Simulation summary

According to r²SCAN+U, PbMnO3 in Fd-3m has a largest atomic moment of 2.62 μB, a magnetisation of 0.52 T, a size of the spin polarisation at Fermi level of 87 % and a lead of parallel spins over the best other order of 28 meV per magnetic atom.
According to r2SCAN, Al5PtCo2La in I4mm has a largest atomic moment of 0.87 μB, a magnetisation of 0.00 T, a size of the spin polarisation at Fermi level of 0.0 % and a lead of parallel spins over the best other order of -1 meV per magnetic atom.
According to r²SCAN+U+rVV10, CsMo2OBr5 in P4/mmm has a largest atomic moment of 1.34 μB and a magnetisation of 0.00 T.
According to r2SCAN, Ag5K4O10 in P2/m (remark: the magnetic order is undecided) has a largest atomic moment of 0.10 μB, a magnetisation of 0.04 T, a size of the spin polarisation at Fermi level of 93 % and a lead of parallel spins over the best other order of 2.9 meV per magnetic atom.
At the r²SCAN+U level, Cr2LaBaO6 in P4/mmm shows a largest atomic moment of 2.04 μB, a magnetisation of 0.00 T and a lead of parallel spins over the best other order of -55 meV per magnetic atom.
At the r2SCAN level, WVCrO6 in P42nm shows a largest atomic moment of 2.38 μB, a magnetisation of 0.00 T and a lead of parallel spins over the best other order of -11 meV per magnetic atom.
According to r²SCAN+U, CrNbO4 in Cmmm has a largest atomic moment of 2.44 μB, a magnetisation of 0.00 T and a lead of parallel spins over the best other order of -7.6 meV per magnetic atom.
According to r2SCAN, U3Si2C2 in I4/mmm (remark: the magnetic order is undecided) has a largest atomic moment of 1.86 μB, a magnetisation of 0.67 T, a size of the spin polarisation at Fermi level of 47 % and a lead of parallel spins over the best other order of 0.0 meV per magnetic atom.